First-principles data

According to DD-PBE0 on HSE06 geometries, Ga on Si's site next to interstitial Fe in diamond cubic Si (Fd-3m) (charge +1, spin 2, about Cs symmetry, nucleus: Si with 3 Si at 2.35 to 2.40 Å, 1 Ga at 2.49 Å and 1 Fe at 2.62 Å, 2.62 Å from the atom with the most spin, mean of 2 alike) (remark: the isotropic part lacks core polarization) has an isotropic ²⁹Si hyperfine parameter A_iso of -8.01 MHz and an axial component b of the ²⁹Si hyperfine tensor (A∥ = a + 2b) of -3.31 MHz.

According to PBEsol on HSE06 geometries, a H_i-V_Si pair in 4H-SiC (4H polytype, charge 0, spin 3/2, on the hexagonal site of Si, about C3v symmetry, nucleus: Si with 4 C at 1.85 to 1.89 Å, 1.85 Å from the atom with the most spin, mean of 3 alike) (remark: a state with opposed spins is lower; not HSE06's ground state; the isotropic part lacks core polarization) has an isotropic ²⁹Si hyperfine parameter A_iso of 8.02 MHz and an axial component b of the ²⁹Si hyperfine tensor (A∥ = a + 2b) of 0.07 MHz.

At the PBEsol on HSE06 geometries level, an O_i-As_Si pair in α-quartz SiO2 (P3_221) (charge 0, spin 1/2, about C1 symmetry, nucleus: Si with 4 O at 1.61 to 1.62 Å, 3.02 Å from the atom with the most spin) (remark: the isotropic part lacks core polarization) shows an isotropic ²⁹Si hyperfine parameter A_iso of 0.16 MHz and an axial component b of the ²⁹Si hyperfine tensor (A∥ = a + 2b) of -0.41 MHz.

According to PBEsol on HSE06 geometries, the V_Si defect in β-Si3N4 (charge -3, spin 1/2, about Cs symmetry, nucleus: Si with 4 N at 1.66 to 1.76 Å, 3.7 Å from the atom with the most spin, mean of 2 alike) (remark: the isotropic part lacks core polarization) has an isotropic ²⁹Si hyperfine parameter A_iso of 0.55 MHz and an axial component b of the ²⁹Si hyperfine tensor (A∥ = a + 2b) of -1.48 MHz.